Computed values

## HfZrW2Cr2 (Imm2)
PBE results
atomic volume: 16.8 Å3/atom

## cubic Zr₄Co₇Ge₆ (Im3̄m)
SevenNet-0 (machine-learned potential) results
E_form: -0.62 eV per atom

## monoclinic ordered GaTe₀.₂₅Se₀.₇₅ (P2/m), +4.5% (001) biaxial strain
PBE+D3 results
calculated bandgap: 0.00 eV

## tetragonal ordered CaHf₀.₅Zr₀.₅O₃ (I4/m)
PBEsol results
atomic volume: 12.9 Å3/atom

## Hf2ZrTiO8 (Pm), -1.2% uniaxial strain along [001]
MS2 results
calculated bandgap: 3.47 eV

## Ga8Se5S3 (P3m1)
PBE+D3(BJ) results
average nearest-neighbour interatomic distance: 2.422 Å
length of lattice vector a: 3.705 Å
average Ga-site bond length (4 nearest neighbors): 2.431 Å

## monoclinic ordered HgS₀.₅Se₀.₅ (Cm), -1.2% (001) biaxial strain
PET-OMAD-S (machine-learned potential) results
energy relative to the unstrained structure: 1.358 meV per atom
direction-averaged in-plane stress σip (positive for tension): -0.691 GPa

## monoclinic Rb₄Pd₃Ni₃S₈ (C2), -1% (001) biaxial strain
PBEsol results
calculated minimum vertical band gap: 0.865 eV